DFT results

GGA-PBEsol gives Si2CGe in R3m a lattice constant a of 3.344 Å and a lattice constant c of 18.16 Å.

GGA-PBE predicts that Ge incorporated on the Al sublattice (site 2 of 3) in In3Al3PAs5 in P3m1 (1 out of 9) has a lattice constant a of 4.191 Å, a lattice constant c of 20.63 Å, a mean distance from the doped site to its 4 nearest neighbours of 2.580 Å and a change in volume per atom of 1.004 %.

GGA-PBEsol predicts that ZrWC2 in P-6m2 has a lattice constant a of 3.038 Å and a lattice constant c of 5.783 Å.

r²SCAN gives F substituting for O in ZnCr2O4 in I41/amd (1 in 16) a lattice constant a of 5.942 Å, a lattice constant c of 8.282 Å, a mean distance from the doped site to its 4 nearest neighbours of 2.148 Å and a change in volume per atom of 1.677 %.

rev-vdW-DF2 predicts that Mg incorporated on the Li sublattice (site 2 of 2) in CuAgLi2H4O4 in P2 (1 out of 4) has a lattice constant a of 5.259 Å, a lattice constant b of 3.032 Å, a lattice constant c of 8.581 Å, a mean distance from the doped site to its 4 nearest neighbours of 1.988 Å and a change in volume per atom of 3.609 %.

rVV10 predicts that GeBi2Te4 in R-3m has a lattice constant a of 4.434 Å, a lattice constant c of 41.85 Å, a density of 7.000 g/cm³, a mean distance to the nearest neighbour of 3.092 Å and a mean spacing of the layers of 13.95 Å. Experimentally, it has a = 4.322 Å (trigonal) and a density of 7.54 g/cm³ (hexagonal, experimental density).

PBE+D3(BJ) predicts that As incorporated on the S sublattice (next to 3 Ta) in TaMoS4 in P-6m2 (biaxial ε∥ = -1.2% on (0001), 6.25% As) has a lattice constant a of 3.188 Å, a lattice constant c of 12.15 Å, a mean distance from the doped site to its 3 nearest neighbours of 2.654 Å and a change in volume per atom of 0.995 %.

PBE+D3(BJ) gives As substituting for S (site 3 of 3) in HfZrS3Te in P3m1 (3.7% As) a lattice constant a of 3.665 Å, a lattice constant c of 11.99 Å, a mean distance from the doped site to its 3 nearest neighbours of 2.638 Å and a change in volume per atom of -0.187 %.